## W Σ5(210) grain boundary with two C atoms
PBE results
E$_{GB}$: -1.46 J/m2
grain-boundary embrittlement energy E$_{emb}$: -0.022 eV per solute
dilation perpendicular to the boundary plane: 0.543 angstrom